Simulation summary

- paraelectric Sn$_2$P$_2$S$_6$, holes: r2SCAN with spin–orbit coupling Seebeck coefficient at 600 K (doping 1e+18 per cm³) 681 μV/K, Seebeck coefficient at 600 K (doping 1e+19 per cm³) 483 μV/K, Seebeck coefficient at 600 K (doping 1e+20 per cm³) 287 μV/K, Seebeck coefficient at 600 K (doping 1e+21 per cm³) 110 μV/K